Compound; Space group; Case; Method; Remark; Result
low-density amorphous InGaZnO4 (5.53 g/cm³); -; "Ga atom (bonded to 5 O; to 4 O without the defect; 2.37 Å from the defect) at interstitial H (charge -1; as a hydroxyl; nearest metals Ga at 2.4 Å, Zn at 2.5 Å, Ga at 2.7 Å, In at 2.9 Å and Zn at 3.0 Å)"; LAK on r²SCAN geometries; "such values missed their lab check; a learned potential made the glass; metals trap two of the electrons, and in HSE06 such forms are almost never as stable as charge +1; includes a lasting rearrangement of the glass"; ⁷¹Ga C_Q 15.7 MHz
alpha-quartz silicon dioxide; P3_221; phosphorus-for-oxygen substitution (P_O), net magnetization 1 μB (q = +4), 0 μB (q = +3), metastable geometry for q = +3; HISS; "it has rearranged away from the named sites; one charge is never the lowest (negative U); a lower electronic state was found; an unsure charge correction; such values missed their lab check"; "E_rel (q = +4, from the q = +3 geometry) 1.22 eV; HR factor, q = +4, starting at the q = +3 geometry 26; effective phonon frequency ħΩ for charge state +4 in the +4/+3 configuration coordinate diagram 38 meV; E_rel (q = +3, from the q = +4 geometry) 1.18 eV; HR factor, q = +3, starting at the q = +4 geometry 29; effective phonon frequency ħΩ for charge state +3 in the +4/+3 configuration coordinate diagram 33 meV"